Crystal & Symmetry & System & Theory & Remark & Formation enthalpy [eV] \\
\hline
scandium tantalum oxide ScTaO$_4$ & Pc, #7 & neutral oxygen vacancy (site 2 of 4), 24-atom supercell, elemental reference states & SCAN & doubtful: it includes the strain energy of another functional's geometry & 6.42 \\
Ga2InN3 & P3m1 & neutral N interstitial, 24-atom cell, from the pure elements & PET-OMat-S (machine-learned potential) & - & 3.64 \\
magnesium cadmium zinc sulfide MgCd$_2$ZnS$_4$ & Pm, #6 & neutral copper interstitial, 32-atom supercell, elemental reference states & PBE+D3(BJ) & doubtful: it includes the strain energy of another functional's geometry & 2.38 \\
rubidium lutetium sulfide RbLuS$_2$ & R-3m, #166 & neutral native sulfur interstitial, 28-atom supercell, elemental reference states & r2SCAN & - & 1.60 \\
Al2SeS & R3m & neutral Al vacancy (next to 1 Al and 3 Se), 28-atom cell, from the pure elements & PBE+D3(BJ) & - & 2.57 \\
HfZrS$_3$Se & P3m1, #156 & neutral sulfur vacancy (site 1 of 3), 24-atom supercell, elemental reference states & PBE & doubtful: it includes the strain energy of another functional's geometry & 4.14 \\
SrPt2 & Fd-3m & neutral H interstitial, 24-atom cell, Pt-rich & TPSS & doubtful: it includes the strain energy of another functional's geometry & 0.44 \\
Ti$_2$HfCN$_2$ & P3m1, #156 & neutral native carbon interstitial, 24-atom supercell, elemental reference states & LDA & doubtful: it includes the strain energy of another functional's geometry & 4.93 \\